We ran GGA-PBEsol on strontium hexafluorozirconate (SrZrF$_6$) [Fm-3m] (remark: without LO-TO splitting) and found that its top optical phonon is 611 cm-1.